Simulation summary

AgBC<sub>4</sub>P<sub>4</sub> (P-43m) by PBEsol → ΔE<sub>f</sub> 1.09 eV atom⁻¹
BeAu<sub>2</sub>SiS<sub>4</sub> (I-4) by PET-OMat-S (machine-learned potential) → ΔE<sub>f</sub> -0.39 eV atom⁻¹
ordered Sc<sub>0.4</sub>In<sub>0.2</sub>Al<sub>0.4</sub>N (R3m) by SOGGA → ΔE<sub>f</sub> -1.24 eV atom⁻¹
ScIr<sub>3</sub>Al<sub>2</sub> (P4/mmm) by LDA → ΔE<sub>f</sub> -0.98 eV atom⁻¹
ScZn<sub>2</sub> (P6/mmm) by LDA (remark: doubtful: it includes the strain energy of another functional's geometry) → ΔE<sub>f</sub> -0.41 eV atom⁻¹
AgZnSbO4 (I-4) by MACE-MPA-0 (machine-learned potential) → ΔE<sub>f</sub> -1.13 eV atom⁻¹
Zr<sub>4</sub>CuPdAs<sub>6</sub> (I-42m) by r2SCAN+SOC → ΔE<sub>f</sub> -0.88 eV atom⁻¹
MgLu<sub>3</sub>C (Pm-3m) by LAK → ΔE<sub>f</sub> -0.32 eV atom⁻¹
SrSnSe2 (R-3m) by PET-OMAD-S (machine-learned potential) → ΔE<sub>f</sub> -1.22 eV atom⁻¹
Ni<sub>2</sub>PdZn<sub>3</sub> (P4/mmm) by HSE06 → ΔE<sub>f</sub> -0.39 eV atom⁻¹
ZrInSn2 (P4/mmm) by HSE06 → ΔE<sub>f</sub> -0.12 eV atom⁻¹
Ti6Nb2MoNi3 (Cmmm) by LDA (remark: doubtful: it includes the strain energy of another functional's geometry) → ΔE<sub>f</sub> -0.20 eV atom⁻¹
SrPbSeO<sub>6</sub> (P312) by r2SCAN → ΔE<sub>f</sub> -1.38 eV atom⁻¹
HfZn<sub>2</sub>Ge (P4/mmm) by PET-MAD-S 1.6 (machine-learned potential) → ΔE<sub>f</sub> -0.38 eV atom⁻¹
ordered Ca<sub>2</sub>SnSe<sub>0.5</sub>S<sub>3.5</sub> (Pm) by r2SCAN → ΔE<sub>f</sub> -1.60 eV atom⁻¹
Ag<sub>2</sub>TlBSe<sub>4</sub> (I-4) by r2SCAN-L (remark: doubtful: it includes the strain energy of another functional's geometry) → ΔE<sub>f</sub> -0.17 eV atom⁻¹